Task: estimate the r2SCAN meta-GGA result for Ca3MgSi2O8 (space group C2/c).
Answer: number of 3p electrons per silicon atom in filled states 0.9, mean energy of the filled silicon 3p states measured from the valence band edge -3.57 eV, number of 2p electrons per oxygen atom in filled states 5.3 and mean energy of the filled oxygen 2p states measured from the valence band edge -2.02 eV